Calculated properties

NaCaSb [F-43m, cubic]
functional: PET-OMat-S+D3(BJ) (machine-learned potential)
volume: 32.0 Å³ per atom